First-principles data

Q: What does DFT (r2SCAN) give for a 2D slab of In$_{3}$Se$_{2}$S (biaxial in-plane strain ε = +1%) (remark: doubtful)?
A: The electron affinity is 4.48 eV.

Task: estimate the DFT (r2SCAN) result for a 2D slab of InSbSTe$_{2}$ (remark: doubtful).
Answer: electron affinity 5.09 eV

Q: What does DFT (PBE) give for a sheet of Bi4SSe5?
A: The electron affinity is 5.10 eV.

Q: What does PBE+D3 give for a 2D slab of Bi$_{2}$S$_{3}$?
A: The electron affinity is 5.24 eV.